Within M06-SX, Mg₂PbSnTe₄ in P2/m is found to have a computed minimum direct band gap of 0.483 eV.

Within DFT-LDA, Pt5AgP in P4/mmm is found to have a ΔHf of -0.19 eV atom⁻¹.

Fe2Co3Cu3 in P-4m2 (+1% uniaxial strain along [110]) was studied in DFT (PBEsol), where its density of electronic states g(E) within roughly 0.2 eV on either side of the Fermi level equals 0.697 states/eV per atom, its near-EF spin polarization equals -51.68 %, its maximum spin magnetic moment on a single atom equals 2.651 Bohr magnetons, its E_strain equals 0.685 meV/atom and its σ_uniaxial (tensile > 0) equals 2.039 GPa.

Within mBEEF, ordered Hf₀.₂Zr₀.₄Ti₀.₄O₂ in R3m (at a pressure of 15 GPa) is found to have a computed band gap of 2.40 eV.

Within HSE06 hybrid DFT, Nb₂VNi in Ama2 (uniaxial strain ε = +1.6% along [010]) is found to have a density of electronic states g(E) within roughly 0.2 eV on either side of the Fermi level of 0.701 states/eV per atom, an E_strain of 2.239 meV/atom and a σ_uniaxial (tensile > 0) of 3.049 GPa.

TiNiGe4 in F222 was studied in DFT-LDA (remark: doubtful: it includes the strain energy of another functional's geometry), where its ΔHf equals -0.14 eV atom⁻¹.

Within HSE03, KLiCrO4 in I-4 (-1% biaxial strain in the (001) plane) is found to have an electron effective mass of 4.23 m_0.

Within HSE06 hybrid DFT, HfGe₂ in I4/mmm is found to have a computed band gap of 0.00 eV. Experimentally, HfGe2 (Cmcm) has a band gap of 0 eV (a metal, no gap).

Within DFT (PBEsol), PrPtPdAl in P63mc is found to have a ΔHf of -0.94 eV atom⁻¹.

In4NSb3 in R3m (at 6 GPa) was studied in MACE-MPA-0 (machine-learned potential), where its cell volume per atom equals 27.5 Å^3/atom.

Within HISS, ordered Mg₀.₅Cd₀.₂₅Zn₀.₂₅O in P3m1 is found to have a computed minimum direct band gap of 3.027 eV and a hole conductivity effective mass (directional harmonic mean) of 1.317 m_0.

Within MN15-L, Se₂S in P2₁ (-2.4% (001) biaxial strain) (remark: doubtful) is found to have an electron effective mass of 1.17 m_0.

Within SCAN, FeNiMn2O6 in R3 (remark: not the ground state; doubtful: it includes the strain energy of another functional's geometry) is found to have a ΔHf of -1.86 eV atom⁻¹.

FrCrTe₂ in R3̄m was studied in DFT (PBEsol) (remark: doubtful), where its hole conductivity effective mass (directional harmonic mean) equals 0.409 m_0.

Mn₂AlB₂ MAB phase in Cmmm was studied in HSE06 hybrid DFT (remark: doubtful: the run may have ended in a false, metastable or unconverged electronic or spin state), where its total magnetic moment per atom equals 0.20 μB/atom.

Ni₇Al₂ in P3̄m1 was studied in EAM (force field) (remark: without LO-TO splitting), where its top zone-centre optical mode equals 314 cm-1.

CuHgF₅ in C2/m was studied in DFT (PBEsol), where its cell volume per atom equals 13.7 Å^3/atom.

Al4SiC4 in P63mc (at 3 GPa) was studied in r2SCAN-L, where its hole conductivity effective mass (directional harmonic mean) equals 1.119 m_0.

Within DFT (PBEsol), Co3Cu in P63/mmc is found to have a density of electronic states g(E) within roughly 0.2 eV on either side of the Fermi level of 0.986 states/eV per atom, a near-EF spin polarization of -68.08 %, a maximum spin magnetic moment on a single atom of 1.659 Bohr magnetons, a magnetocrystalline anisotropy energy (positive for an easy axis) of 0.113 meV/atom, a magnetocrystalline anisotropy energy per unit volume (positive values favor an easy axis) of 1.708 MJ/m³ and an atomic orbital magnetic moment (most magnetic element) of 0.084 Bohr magnetons.

Ti₂WGe₂ in P4/mbm was studied in LDA (VWN), where its density of electronic states g(E) within roughly 0.2 eV on either side of the Fermi level equals 0.393 states/eV per atom.

Within DFT (PBEsol), MnSnCl₆ in P312 (cell parameters taken from MgSnCl₆) is found to have a C44 of 20.12 GPa, a maximum spin magnetic moment on a single atom of 4.338 Bohr magnetons, a νH of 0.281, a longitudinal sound velocity vl (polycrystalline) of 4.166 km s⁻¹, a transverse sound velocity vt of the polycrystalline aggregate of 2.298 km s⁻¹ and a ΘD (elastic) of 268.7 K.

C₁₄H₂₄N₂NiO₁₅P₄ in C2/c (+1% (001) biaxial strain) was studied in DFT-LDA, where its total magnetic moment per atom equals 0.03 μB/atom.

C14H8S2 in P21/c (on the lattice of C14H8Se2) was studied in r2SCAN+D3(BJ), where its polycrystalline shear modulus in the Voigt-Reuss-Hill approximation equals 3.04 GPa, its isotropic Young's modulus in the Voigt–Reuss–Hill (VRH) scheme equals 7.92 GPa and its νH equals 0.301.

Pb₃Sn₂Se₂Te₃ in C2/m was studied in HISS, where its cell volume per atom equals 31.2 Å^3/atom.

Within rVV10, HfTa3C2 in C2/m is found to have a density of electronic states g(E) within roughly 0.4 eV on either side of the Fermi level of 0.505 states/eV per atom.

Within DFT (PBEsol), Pu in Fm3̄m (remark: not the ground state) is found to have a density of electronic states g(E) within roughly 0.2 eV on either side of the Fermi level of 4.532 states/eV per atom, an avg. Fermi velocity vF of 2.125 10⁵ m/s, a near-EF spin polarization of 71.34 %, a maximum spin magnetic moment on a single atom of 4.124 Bohr magnetons and a ΔE relative to P21/m of 801.2 meV/atom.

Sr₄WSnO₈ in P4/mmm was studied in mBEEF (remark: doubtful: it includes the strain energy of another functional's geometry), where its ΔHf equals -2.62 eV atom⁻¹.

Within RPA@r2SCAN, ordered In₀.₅Sc₀.₅N in P3̄m1 is found to have a ΔHf of -0.92 eV atom⁻¹.

ordered HfSSe₀.₅Te₀.₅ in Pm was studied in HSE12s, where its computed band gap equals 0.46 eV.

Within TM, Hf4N3 in R-3m (+3% biaxial strain in the (0001) plane, other dimensions held) is found to have a computed band gap of 0.00 eV.

LaAu₂CdGa₂ in P3̄m1 was studied in DFT-LDA, where its density of electronic states g(E) within roughly 0.2 eV on either side of the Fermi level equals 0.517 states/eV per atom.

Within r2SCAN meta-GGA, CdSbSe₂Cl in C2/m is found to have a transverse sound velocity vt of the polycrystalline aggregate of 1.753 km s⁻¹ and a ΘD (elastic) of 193.1 K.